Calculated properties

TiSi2 (space group Fddd, no. 70), bound F–vacancy pair, with the vacancy on the Ti site,, F coordinated by 1 Si and 1 Ti, vacancy formation energy included, F referenced to F2 gas and removed Ti to elemental Ti
functional: r²SCAN
remark: not checked against measurements
heat of solution without zero-point correction: 2.19 eV
heat of solution with zero-point correction: 2.22 eV